At the r2SCAN+rVV10 level, monoclinic C8H8O3S [P21/c, monoclinic] shows a nearest neighbours (C–H) of 1.08 Å, a nearest neighbours (C–O) of 1.22 Å, a nearest neighbours (C–C) of 1.38 Å and a nearest neighbours (O–S) of 1.45 Å.

According to DFT-r2SCAN, orthorhombic TiPtP [Pnma, orthorhombic] has a nearest neighbours (Pt–P) of 2.34 Å and a nearest neighbours (Ti–P) of 2.47 Å.

At the DFT-r2SCAN level, La3Cu2Zn9 [Immm] shows a nearest neighbours (Cu–Zn) of 2.55 Å, a nearest neighbours (Zn–Zn) of 2.56 Å and a nearest neighbours (La–Zn) of 3.07 Å.

According to DFT-r2SCAN, hexagonal Ba4Mg3H14 [P-62m, hexagonal] has a nearest neighbours (Mg–H) of 1.88 Å and a nearest neighbours (Ba–H) of 2.57 Å.

According to DFT-r2SCAN, orthorhombic NbCoAu [Cmcm, orthorhombic] has a nearest neighbours (Co–Co) of 2.33 Å, a nearest neighbours (Co–Au) of 2.55 Å and a nearest neighbours (Nb–Co) of 2.61 Å.

According to r2SCAN+rVV10, La2SnI8 [C2/m] has a nearest neighbours (Sn–I) of 3.14 Å and a nearest neighbours (La–I) of 3.17 Å.

At the DFT-r2SCAN level, Ba4SrPd2 [Ima2] shows a nearest neighbours (Ba–Pd) of 3.07 Å and a nearest neighbours (Sr–Pd) of 3.20 Å.

According to r2SCAN+rVV10, rhombohedral Na2TcI6 [R-3, rhombohedral] has a nearest neighbours (Tc–I) of 2.75 Å and a nearest neighbours (Na–I) of 3.14 Å.